Q: What does HSE give for SrCu2O3 [Cmmm, orthorhombic]?
A: The theoretical min. direct gap is 3.52 eV.

Q: What does r²SCAN+rVV10 give for C10H22Cl4N2Pd [P21/c, monoclinic]?
A: The atomic volume is 10 Å³/atom.

Q: What does r²SCAN give for Y3Ag2Ga9 [Immm, orthorhombic]?
A: The yttrium 4d occupation number per atom is 2.2, the centroid of the occupied Y 4d PDOS (EF = 0) is -2.55 eV, the silver 4d occupation number per atom is 9.7, the centroid of the occupied Ag 4d PDOS (EF = 0) is -5.80 eV, the gallium 4s occupation number per atom is 1.1 and the centroid of the occupied Ga 4s PDOS (EF = 0) is -7.01 eV.

Q: What does r²SCAN+rVV10 give for NaTl3Pu2Se6 [C2/m, monoclinic]?
A: The atomic volume is 29 Å³/atom.

Q: What does r²SCAN give for AgHfGeO5 [C2/c, monoclinic]?
A: The minimum germanium–oxygen bond distance d_min is 1.73 Å, the minimum hafnium–oxygen bond distance d_min is 2.05 Å and the minimum silver–oxygen bond distance d_min is 2.13 Å.

Task: estimate the r²SCAN+rVV10 shifted to the HSE06 gap result for Cs2SrSnCl6 [Fm-3m, cubic].
Answer: refractive index in the long-wavelength limit 1.75, high-frequency dielectric constant ε∞ 3.08, n at 589 nm 1.80, Abbe's number 24, lowest photon energy with direct absorption coefficient α_dir ≥ 1 μm⁻¹ 4.40 eV and theoretical onset–gap separation (E_onset − E_gap) 0.00 eV

Q: What does r²SCAN give for MgP2 [P43212, tetragonal]?
A: The phosphorus 3p occupation number per atom is 3.9 and the occupied P 3p band centre relative to the VBM is -2.85 eV.

Task: estimate the r²SCAN result for SrNi4Al8 [I4/mmm, tetragonal].
Answer: reflectivity for light of wavelength 450 nm 55 %, reflectivity for light of wavelength 550 nm 48 %, reflectivity for light of wavelength 633 nm 46 % and reflectivity for light of wavelength 650 nm 47 %

Q: What does r²SCAN give for Ta5Nb4V [P4/mmm, tetragonal]?
A: The elastic constant C11 is 254 GPa, the elastic constant C12 is 148 GPa, the elastic constant C13 is 138 GPa, the elastic constant C33 is 265 GPa, the elastic constant C44 is 43.8 GPa and the elastic constant C66 is 48.1 GPa.

Task: estimate the r²SCAN+rVV10 result for C14H17N5 [P-1, triclinic].
Answer: atomic volume 8 Å³/atom

Task: estimate the r²SCAN+U+rVV10 result for Ti2I3Br3 [Pm, monoclinic].
Answer: energy above hull (E_hull) 22 meV atom⁻¹, volumetric mass density 4.46 g/cc and heat of formation with spin-orbit effects included -1.152 eV atom⁻¹

Task: estimate the r²SCAN result for RaZr(PO4)2 [C2/m].
Answer: energy above hull (E_hull) 0.0 meV atom⁻¹, cohesion energy 6.12 eV atom⁻¹, volumetric mass density 4.50 g/cc and heat of formation with spin-orbit effects included -3.066 eV atom⁻¹